Crystal & Space group & Functional & Mean atomic volume [Å^3/atom] \\
\hline
SrFeZnGa₂ & #123 & r²SCAN & 20 \\
Ra₂SbI & #166 & r2SCAN+rVV10 & 49 \\
FePd₄PtP & #123 & r²SCAN & 15 \\
Mg6AuSn & P4/mmm & r²SCAN & 20 \\